| formula | symmetry | case | functional | remark | density of states within about 0.2 eV of the Fermi energy [states/eV per atom] |
|---|---|---|---|---|---|
| half-Heusler CoTaSb | - | (110) slab, film thickness 10.5 Å | r2SCAN+rVV10 | doubtful | 0.385 |
| tetragonal PtBaSi3 | I4mm | (100) slab, film thickness 8.8 Å | GGA-PBEsol | doubtful | 0.384 |